Simulation summary

compound & space group & system & method & remark & result \\
\hline
InMe3 adsorbed on bare bixbyite In2O3(111) & - & coverage 0.56 per nm², intact & r2SCAN+rVV10 & at best metastable, as a reacted form is lower in r2SCAN+rVV10 & net Bader charge of the adsorbate 0.11 e; change in vacuum level on adsorption -0.30 eV \\
Rh & Fm-3m & (301) surface, unreconstructed, vicinal to (100) & DFT (PBEsol) & not checked against measurements & surface formation energy 3.04 J m⁻² \\
N-site CH$_{3}$ substitutional in a freestanding hexagonal BN sheet & - & - & r2SCAN+rVV10 + spin-orbit coupling & the same atoms are lower as another defect; one charge is never the lowest in HSE06 (negative U); the conduction band edge is a weakly bound state; such values missed their lab check & E$_{CBM}$ - E(0/1+) 6.31 eV; E$_{CBM}$ - E(1-/0) -0.66 eV \\
a-InGaZnO$_{4}$ at a low density of 4.75 g/cm³ & - & O atom (bonded to 2 Ga and 1 Zn; 2.92 Å from the defect) at an O vacancy holding one H (charge +1; as H on metal; the missing O was bonded to 2 In and 1 Ga; nearest metals Ga at 1.8 Å, In at 2.3 Å, In at 2.4 Å, Ga at 3.3 Å and Zn at 3.4 Å) & LAK on r2SCAN geometries & such values missed their lab check; a learned potential made the glass & ¹⁷O quadrupolar coupling constant C_Q 5.23 MHz \\